MgEuBaAs2 in Cmc21 by r2SCAN+rVV10 => Ba 5d PDOS at E_F (states/eV/Ba atom) 0.018, Eu 5d PDOS at E_F (states/eV/Eu atom) 0.016, Eu 4f PDOS at E_F (states/eV/Eu atom) 0.50, As 4s PDOS at E_F (states/eV/As atom) 0.00, As 4p PDOS at E_F (states/eV/As atom) 0.012
Ir2RhCo2Ca2B4 in Fmmm by DFT-r2SCAN => Ca 3d PDOS at E_F (states/eV/Ca atom) 0.19, Co 3d PDOS at E_F (states/eV/Co atom) 0.72, Rh 4d PDOS at E_F (states/eV/Rh atom) 0.23, Ir 5d PDOS at E_F (states/eV/Ir atom) 0.31, B 2p PDOS at E_F (states/eV/B atom) 0.33
Au6CaGe2 in P4/mmm by DFT-r2SCAN => Ca 3d PDOS at E_F (states/eV/Ca atom) 0.24, Au 5d PDOS at E_F (states/eV/Au atom) 0.093, Ge 4s PDOS at E_F (states/eV/Ge atom) 0.089, Ge 4p PDOS at E_F (states/eV/Ge atom) 0.32
NiFe2Ti in P4/mmm by DFT-r2SCAN => Ti 3d PDOS at E_F (states/eV/Ti atom) 0.65, Fe 3d PDOS at E_F (states/eV/Fe atom) 0.93, Ni 3d PDOS at E_F (states/eV/Ni atom) 0.50
PbO2 in Pnma by DFT-r2SCAN => Pb 6s PDOS at E_F (states/eV/Pb atom) 0.00, Pb 6p PDOS at E_F (states/eV/Pb atom) 0.00, O 2p PDOS at E_F (states/eV/O atom) 0.022
SnAg3Y2S6 in C2/m by DFT-r2SCAN => Ag 4d PDOS at E_F (states/eV/Ag atom) 0.054, Y 4d PDOS at E_F (states/eV/Y atom) 0.098, Sn 5s PDOS at E_F (states/eV/Sn atom) 0.53, Sn 5p PDOS at E_F (states/eV/Sn atom) 0.031, S 3p PDOS at E_F (states/eV/S atom) 0.16
LaCo2Cu in R3m by DFT-r2SCAN => La 5d PDOS at E_F (states/eV/La atom) 0.66, La 4f PDOS at E_F (states/eV/La atom) 0.074, Co 3d PDOS at E_F (states/eV/Co atom) 0.58, Cu 3d PDOS at E_F (states/eV/Cu atom) 0.13
Sn2Ir2Ca2B in C2/m by DFT-r2SCAN => Ca 3d PDOS at E_F (states/eV/Ca atom) 0.25, Ir 5d PDOS at E_F (states/eV/Ir atom) 0.33, Sn 5s PDOS at E_F (states/eV/Sn atom) 0.037, Sn 5p PDOS at E_F (states/eV/Sn atom) 0.27, B 2p PDOS at E_F (states/eV/B atom) 0.14
Al3Sr in P63/mmc by DFT-r2SCAN => Sr 4d PDOS at E_F (states/eV/Sr atom) 0.40, Al 3p PDOS at E_F (states/eV/Al atom) 0.30
ZnAgRhLa2 in P21/m by DFT-r2SCAN => La 5d PDOS at E_F (states/eV/La atom) 0.84, La 4f PDOS at E_F (states/eV/La atom) 0.083, Rh 4d PDOS at E_F (states/eV/Rh atom) 0.20, Ag 4d PDOS at E_F (states/eV/Ag atom) 0.035, Zn 3d PDOS at E_F (states/eV/Zn atom) 0.006
Ag2ZnCl5 in C2/c by r2SCAN+rVV10 => Ag 4d PDOS at E_F (states/eV/Ag atom) 0.86, Zn 3d PDOS at E_F (states/eV/Zn atom) 0.033, Cl 3p PDOS at E_F (states/eV/Cl atom) 0.46
Ru2Ta in Pnma by DFT-r2SCAN => Ta 5d PDOS at E_F (states/eV/Ta atom) 0.28, Ru 4d PDOS at E_F (states/eV/Ru atom) 0.68